Calculated properties

| Formula | Symmetry | Case | Method | Remark | Result |
|---|---|---|---|---|---|
| orthorhombic ReMo3Se8 (rhenium molybdenum selenide) | Imm2 | - | LDA | - | average DOS within approximately ±0.4 eV of the Fermi level 0.249 states/eV per atom |
| SnIn | C2/m | - | PBE | doubtful: the k-mesh, or the interpolation on it, may be too coarse | average DOS within approximately ±0.4 eV of the Fermi level 0.480 states/eV per atom |
| NbNi9Al2 | P4/mmm | +0.75% uniaxial strain along [100] | optB88-vdW | doubtful | average DOS within approximately ±0.4 eV of the Fermi level 0.531 states/eV per atom |
| orthorhombic ZrMoTi2O8 (zirconium molybdenum titanium oxide) | C222 | - | LAK | - | average DOS within approximately ±0.4 eV of the Fermi level 0.274 states/eV per atom; electron spin polarization in an energy window around EF 91.38 %; largest local magnetic moment (spin contribution) 1.554 μB |
| TaNb2C3 | C2/m | Immm order | PBEsol+SOC | - | average DOS within approximately ±0.4 eV of the Fermi level 0.357 states/eV per atom |
| monoclinic Ti3SiSe8 | C2/m | - | LDA | - | average DOS within approximately ±0.4 eV of the Fermi level 0.371 states/eV per atom |
| orthorhombic Ir-Cu-Al compound Ir3CuAl12 | Pmm2 | at 10 GPa | r2SCAN | - | average DOS within approximately ±0.4 eV of the Fermi level 0.216 states/eV per atom |
| trigonal Nb3MoS2Se6 | P3m1 | - | PBEsol | doubtful | average DOS within approximately ±0.4 eV of the Fermi level 0.541 states/eV per atom |
| W2V2S5Te3 | Cm | +2.4% biaxial strain in the (100) plane | r2SCAN+D3(BJ) | - | average DOS within approximately ±0.4 eV of the Fermi level 0.397 states/eV per atom; energy difference ΔE with respect to the unstrained lattice 13.79 meV/atom; average in-plane normal stress (+ tensile, − compressive) 4.575 GPa |
| orthorhombic NbWMo2S8 (niobium tungsten molybdenum sulfide) | Pmm2 | - | r2SCAN+rVV10 | - | average DOS within approximately ±0.4 eV of the Fermi level 0.268 states/eV per atom |
| hexagonal ScNi6AsP3 | P-6m2 | - | PBEsol | - | average DOS within approximately ±0.4 eV of the Fermi level 0.562 states/eV per atom |
| monoclinic ferrous chloride (FeCl2) | C2/m | +3% equibiaxial strain in (001), other strain components zero | rev-vdW-DF2 | not the ground state; doubtful | average DOS within approximately ±0.4 eV of the Fermi level 0.954 states/eV per atom |
| hexagonal Ti3MoSe8 (titanium molybdenum selenide) | P-6m2 | - | rVV10 | doubtful | average DOS within approximately ±0.4 eV of the Fermi level 0.357 states/eV per atom |
| Sn3C2Ge | P63mc | - | PBEsol | - | average DOS within approximately ±0.4 eV of the Fermi level 0.225 states/eV per atom |
| trigonal TiSTe | P3m1 | - | rVV10 | - | average DOS within approximately ±0.4 eV of the Fermi level 0.471 states/eV per atom |
| orthorhombic Au-Cu-In-Sn compound Au2CuInSn4 | Pmn21 | - | PBEsol | - | average DOS within approximately ±0.4 eV of the Fermi level 0.392 states/eV per atom |
| rhombohedral Li3Ni3AgO8 (lithium nickel silver oxide) | R-3m | - | PBEsol | - | average DOS within approximately ±0.4 eV of the Fermi level 0.508 states/eV per atom; electron spin polarization in an energy window around EF 47.06 %; largest local magnetic moment (spin contribution) 0.576 μB |
| monoclinic CoPtNi2Si4 (cobalt platinum nickel silicide) | P21/m | +1.6% equibiaxial strain in (001) | revTPSS | - | average DOS within approximately ±0.4 eV of the Fermi level 0.303 states/eV per atom |
| orthorhombic Hf2MoWSi8 (hafnium molybdenum tungsten silicide) | C222 | - | PBE | - | average DOS within approximately ±0.4 eV of the Fermi level 0.298 states/eV per atom |
| orthorhombic Co3NiSi8 (cobalt nickel silicide) | Cmmm | - | LDA (VWN) | - | average DOS within approximately ±0.4 eV of the Fermi level 0.285 states/eV per atom |
| Zr2Ru2AsP | P-6 | - | r2SCAN+rVV10 | - | average DOS within approximately ±0.4 eV of the Fermi level 0.449 states/eV per atom |
| FeCo2S4 | Fd-3m | - | PBEsol | - | average DOS within approximately ±0.4 eV of the Fermi level 0.667 states/eV per atom |
| trigonal Mo3ReS7Se | P3m1 | +2% equibiaxial strain in (0001) | PBE+D3(BJ) | doubtful | average DOS within approximately ±0.4 eV of the Fermi level 0.266 states/eV per atom; electron spin polarization in an energy window around EF 18.17 % |
| hexagonal LaIBr | P-6m2 | - | vdW-DF-cx | doubtful | average DOS within approximately ±0.4 eV of the Fermi level 0.860 states/eV per atom |
| monoclinic Sc5Al2As7 (scandium aluminum arsenide) | C2/m | - | PBE | - | average DOS within approximately ±0.4 eV of the Fermi level 0.198 states/eV per atom |
| tetragonal MnRuCo2Pt2Ni2 | P4/mmm | -3.6% equibiaxial strain in (001) | PBEsol | - | average DOS within approximately ±0.4 eV of the Fermi level 1.158 states/eV per atom; electron spin polarization in an energy window around EF -4.53 %; largest local magnetic moment (spin contribution) 3.370 μB |
| vanadium dioxide(B) | C2/m | +1.6% equibiaxial strain in (001), other strain components zero | PBE | - | average DOS within approximately ±0.4 eV of the Fermi level 0.429 states/eV per atom; electron spin polarization in an energy window around EF 95.20 %; largest local magnetic moment (spin contribution) 0.897 μB; average in-plane normal stress (+ tensile, − compressive) 6.518 GPa |
| hexagonal La-Y-Rh-Al compound LaYRh6Al4 | P6/mmm | constrained to the LaYRh6Sn4 lattice | PBE | doubtful | average DOS within approximately ±0.4 eV of the Fermi level 0.707 states/eV per atom |
| lautite (CuAsS) | - | -1% equibiaxial strain in (010) | PBE | - | average DOS within approximately ±0.4 eV of the Fermi level 0.119 states/eV per atom; energy difference ΔE with respect to the unstrained lattice 1.631 meV/atom; average in-plane normal stress (+ tensile, − compressive) -1.179 GPa |
| monoclinic Si8C7Ge | Pm | under uniaxial strain of +1.2% in the [001] direction | r2SCAN | - | average DOS within approximately ±0.4 eV of the Fermi level 0.066 states/eV per atom; energy difference ΔE with respect to the unstrained lattice 2.079 meV/atom; stress along the uniaxial loading direction (positive for tension) 4.866 GPa |
| orthorhombic IrCo3Si8 (iridium cobalt silicide) | Cmmm | - | PBE | - | average DOS within approximately ±0.4 eV of the Fermi level 0.319 states/eV per atom |
| A7 antimony | - | - | PBE+SOC | doubtful | average DOS within approximately ±0.4 eV of the Fermi level 0.164 states/eV per atom |